First-principles data

| formula | symmetry | theory | crystal density [g/cc] | energy relative to competing phases [meV atom⁻¹] |
|---|---|---|---|---|
| CsPrMnTe3 | Cmcm | r²SCAN+rVV10 | 5.18 | 3 |